## C15H12O2 in P2_1, No. 4
r2SCAN+rVV10 results
distance to the next valence band: 0.00 eV

## HgGeAsBr in P3m1, No. 156
r2SCAN+rVV10 results
distance to the next valence band: 0.23 eV